Compound & Case & Functional & Remark & Result \\
\hline
gaseous Zn(nBu) & name: butylzinc & binary-encounter-Bethe (BEB) theory on G0W0 levels//ωB97X-D3(BJ) & not checked against measurements & total electron-impact ionization cross section at 50 eV 14.5 Å²; total electron-impact ionization cross section at 70 eV 15.3 Å²; total electron-impact ionization cross section at 100 eV 14.9 Å²; total electron-impact ionization cross section at 200 eV 12.1 Å²; total electron-impact ionization cross section at 500 eV 7.45 Å²; total electron-impact ionization cross section at 1000 eV 4.65 Å² \\
F on O's site in amorphous InGaZnO4 (cooled at 270 K/ps) & at an O site originally bonded to Ga at 1.88 Å, In at 2.18 Å, Ga at 2.22 Å, In at 2.30 Å & HSE06 (relaxed in HSE06) & a learned potential made the glass; not checked against measurements; one site in one model; may include the glass's own relaxation; includes a lasting rearrangement of the glass & transition level below conduction band (+1/-1) 0.00 eV \\
HfO$_{2}$(001) (monoclinic, fluorinated, bridging F: 7.6 nm⁻²) & O atom (bonded to C, and to Hf of the surface; one of 2 alike) of intact adsorbed Mo(CO)6, adsorbed at a surface density of 0.95 × 10¹⁴ per cm² & PBEsol ΔSCF on r²SCAN+rVV10 geometries & its lab check passed, but had no case like this; one of several forms of this termination; the surface is metastable, as it has a lower form & core-level O 1s binding energy (from the vacuum level of the adsorbate-free surface, calibrated to one measured line) 539.83 eV; core-level O 1s binding-energy shift (relative to the substrate's own line) 3.32 eV \\
cubic O$_{3}$Y$_{2}$ & germanium-silicon pair (Ge$_{Y}$–Si$_{Y}$), charge +2, on the Y site with 6 O at 2.25 to 2.33 Å, atom: O with 1 Ge at 1.78 Å and 2 Y at 2.36 to 2.39 Å, 1.8 Å from the defect & DFT (r2SCAN) & - & Bader charge of O (ground state) -1.36 e; change in the Bader charge of O (from the perfect crystal) 0.11 e \\
amorphous Ga-Zn-O with Ga:Zn = 5:1 & Ga atom (bonded to 5 O at 1.93 to 1.99 Å), melt-quench model no. 4, without defects & r²SCAN with semicore states & such values missed their lab check; a learned potential made the glass & quadrupole coupling C_Q of ⁷¹Ga 24.9 MHz \\
a-InGaZnO (In:Ga:Zn = 3:2:1) & O atom (bonded to 3 In and 1 Ga; 2.91 Å from the defect) at an O vacancy (charge +2; the missing O was bonded to 3 In and 1 Ga; nearest metals In at 2.3 Å, In at 2.4 Å, Ga at 2.4 Å, In at 2.5 Å and Ga at 3.7 Å) & DFT (r2SCAN) & such values missed their lab check; a learned potential made the glass; the sign means little, as η is near 1 & quadrupole coupling C_Q of ¹⁷O 1.22 MHz; field-gradient asymmetry η 0.92 \\
amorphous In-Ga-O with In:Ga = 3:1 & 18 Ga atoms, melt-quench model no. 8, without defects & LAK on r²SCAN geometries & such values missed their lab check; a learned potential made the glass & mean size of the quadrupole coupling C_Q of ⁷¹Ga (over all) 18.4 MHz; mean size of the quadrupole coupling C_Q of ⁷¹Ga (over the 8 bonded to 4 O) 20.7 MHz; mean size of the quadrupole coupling C_Q of ⁷¹Ga (over the 9 bonded to 5 O) 16.1 MHz \\
HfS$_{2}$ monolayer on a polar CuBiP$_{2}$S$_{6}$ monolayer & (√3×√3)R30° on (1×1), polar layer strained to fit, with HfS$_{2}$ on its Cu-bearing face and its dipole pointing toward that face & HSE06 on r²SCAN+rVV10 geometries & not checked against measurements & valence band maximum relative to the vacuum above (at 0.47 of the way from Γ to M in the supercell's folded zone) -6.422 eV; share of the valence band maximum on layer 1 from the bottom 98 %; share of the valence band maximum on layer 2 from the bottom 2 %; conduction band minimum relative to the vacuum above (at M in the supercell's folded zone) -4.941 eV; share of the conduction band minimum on layer 1 from the bottom 1 %; share of the conduction band minimum on layer 2 from the bottom 99 % \\